Computed values

When the gas-phase insertion pathway from ScCl3 + SiCl2 to Sc(SiCl3)Cl2 is calculated with collision-limit rate theory on PBE0-D3(BJ)//ωB97X-D3(BJ) (remark: the same calculation in ωB97M-V missed its lab check on rates; no saddle was found, and the real rate may be far lower; may be far slower at low pressure), the upper limit to log₁₀ k at 100 °C (high-pressure limit, k in cm³ molecule⁻¹ s⁻¹) is -9.5, the upper limit to log₁₀ k at 200 °C (high-pressure limit, k in cm³ molecule⁻¹ s⁻¹) is -9.5, the upper limit to log₁₀ k at 300 °C (high-pressure limit, k in cm³ molecule⁻¹ s⁻¹) is -9.5 and the upper limit to log₁₀ k at 400 °C (high-pressure limit, k in cm³ molecule⁻¹ s⁻¹) is -9.4.
When the reaction [C2H5O]* + Hf(NMe2)4 → NMe2* + [C2H5O]Hf(NMe2)3 (Hf(NMe2)4 = tetrakis(dimethylamido)hafnium) at a full inhibitor layer of ethanol (bound by EtOH + OH* → C2H5O* + H2O; 5.6 per nm²), less one molecule per cell, on native copper oxide modeled as Cu2O(100) with 5.6 bridging OH nm⁻² (1.43 nm² of surface per supercell) is calculated with rev-vdW-DF2//r2SCAN+rVV10 (remark: not checked against measurements; from a constrained structure, not a true saddle), the transition-state energy relative to the separated reactants is 2.17 eV and the reaction barrier from the adsorbed state is 2.73 eV.
We ran r2SCAN+rVV10//rev-vdW-DF2 on the reaction Ru(CH3)Cp(CO)2(g) + 6 (CH3)2NNH2(g) → Ru(s) + 6 CH3NCH2(g) + 6 HCN(g) + 2 CO(g) + 10 H2(g) (remark: this method missed its lab check, putting depositions too far uphill) and found that its ΔE_elec of reaction is 14.29 eV, its ΔG_rxn (200 °C, each gas at 1 bar) is -0.43 eV, its ΔG_rxn (300 °C, each gas at 1 bar) is -2.87 eV and its ΔG_rxn (400 °C, each gas at 1 bar) is -5.34 eV.
We ran HSE06 on r2SCAN geometries (VASP) on calcium replacing indium at the intrinsic stacking fault on the (111) plane in In1 Sb1 (space group F-43m) (charge q = -1, vs. the same site in the bulk on the polar fault's lower-energy side) (remark: not checked against measurements; uncertain by about 0.005 eV from the potential step across the fault) and found that its site energy at 0.5 Å from the fault center toward the cation face (hexagonal stacking) is -0.080 eV and its relative energy of the site in a hexagonally stacked layer 3.3 Å from the fault centre towards the anion-terminated face is -0.056 eV.
We ran transition-state theory on optB88-vdW//r2SCAN+rVV10 on the reaction MoCl5 → MoCl4* + Cl* at a full inhibitor layer of aniline (bound by aniline → C6H6N* + H*; 1.4 per nm²) on dehydrated surface of amorphous SiO2 bearing strained, exposed Si centers and 1.4 free OH groups per square nanometer (1.45 nm² surface unit cell, gas-phase pressure of 10 Pa) (remark: not checked against measurements; one patch of a glass that a learned potential made; the slab has a lower form; with estimated vibrations) and found that its Arrhenius activation energy of the reaction from the adsorbed state at 400 °C is 1.44 eV, its log10 k_fwd (k_fwd in s⁻¹, adsorbed reactant) at 400 °C is 2.4, its log10 of the reverse rate constant in s⁻¹ at 400 °C is 4.2 and its log10 of the forward rate per site in s⁻¹ at 400 °C, ignoring the reverse reaction is -2.7.
We ran HSE06 on r2SCAN+rVV10 geometries on layered hexagonal (held flat) Al0.67Sc0.33N with Ga on 8.33% of the cation sites (clamped to the wurtzite phase's (0001) plane at +2% biaxial strain, one quasi-random Al28Sc16Ga4N48 cell) (remark: not checked against measurements) and found that its energy relative to the wz film is 131.0 meV per formula unit.
We ran transition-state theory on r2SCAN+rVV10 on the reaction MoCp2H2 → MoH2(C5H5)* + C5H5* (MoCp2H2 = bis(cyclopentadienyl)dihydridomolybdenum) at a full inhibitor layer of butanethiol (bound by BuSH → C4H9S* + ½ H2; 5.6 per nm²) on pristine (100) surface of TiN (1.78 nm² surface unit cell, gas-phase pressure of 10 Pa) (remark: not checked against measurements; from a constrained structure, not a true saddle; the inhibitors move aside, over an unknown barrier; the reference layer relaxed to a lower form; with estimated vibrations) and found that its log10 of the prefactor of the reaction from the adsorbed state in s⁻¹ at 250 °C is 12.3 and its log10 k_fwd (k_fwd in s⁻¹, adsorbed reactant) at 250 °C is -63.8.
When an O atom (bonded to 4 Zn at 1.91 to 2.15 Å) in amorphous indium gallium zinc oxide with an atomic ratio of In:Ga:Zn = 4:2:3 (non-defective cell, melt-quench realization 5) is calculated with HSE06 on r2SCAN geometries (remark: such values missed their lab check; a learned potential made the glass; the sign means little, as η is near 1), the ¹⁷O quadrupolar coupling constant C_Q is 2.56 MHz.